formula; space group; case; method; DOS near EF (about ±0.4 eV) [states/eV per atom]
Ni5ZnP; P4/mmm; Te substituting for P, 1 in 4; v2-sregTM; 0.898